Computed values

When CuAgRu in Imm2 (pressurized to 3 GPa) is calculated with LDA, the calculated band gap is 0.00 eV.